Simulation summary

initially bare amorphous InGaZnO4, after adsorbing 12.0 H per nm², 1.16 nm² cell | r2SCAN+rVV10 (remark: a rebuilt layer, which a real surface needn't reach; from a provisional projection; one patch of a glass that a learned potential made) | mean H-O ICOHP (added H bonded to 1 O): -9.24 eV | mean H-O bond order ICOBI (added H bonded to 1 O): 0.76
0.9 HF/nm² adsorbed on hydroxylated monoclinic HfO<sub>2</sub>(001) with an initial bridging-OH coverage of 7.6 nm⁻², cell area 1.05 nm² | r2SCAN+rVV10 (remark: from a provisional projection) | mean H-O ICOHP (added H bonded to 1 O): -9.25 eV | mean H-O bond order ICOBI (added H bonded to 1 O): 0.78